Simulation summary

Ti vacancy in a stack of monoclinic HfO2(010) between TiN(001) electrodes with 7.5 more O per nm², in the electrode's outer plane at interface 1, at a site bonded to 5 N + 1 O, 9.4×10¹³ per cm² | r2SCAN (remark: one site in one model; includes another atom's leaving its site) | shortest distance between N atoms across the vacancy: 2.84 Å